First-principles data

Within SOGGA, the LaBrI₂(001) surface (#11) (7.5 Å film) (remark: doubtful: it includes the strain energy of another functional's geometry) is found to have a surface energy per unit area of 0.1 J/m2.
Within WC, the Al₂BaTe₄(101) surface (#125) (7.8 Å film) (remark: doubtful: it includes the strain energy of another functional's geometry) is found to have a surface energy per unit area of 0.5 J/m2.
Within r2SCAN meta-GGA, the Pd₂ThGe₂(100) surface (#139) (8.5 Å film) is found to have a surface energy per unit area of 1.5 J/m2.
the Al₅CoIr₄(110) surface (#123) (8.4 Å film) was studied in r2SCAN meta-GGA (remark: doubtful), where its surface energy per unit area equals 2.2 J/m2.
Within PET-MAD-S 1.6 (machine-learned potential), the PtHf₆Se₂(10-10) surface (#189) (19.2 Å film) is found to have a surface energy per unit area of 1.2 J/m2.
Within r2SCAN meta-GGA, the NbZr₂HfN₄(11-20) surface (#160) (6.4 Å film) is found to have a surface energy per unit area of 2.7 J/m2.
the AuRhNb(110) surface (#107) (7.1 Å film) was studied in r2SCAN meta-GGA, where its surface energy per unit area equals 1.6 J/m2.
Within HSE06 hybrid DFT, the Al₃ZnBa(100) surface (#119) (13.4 Å film) (remark: doubtful: it includes the strain energy of another functional's geometry) is found to have a surface energy per unit area of 0.9 J/m2.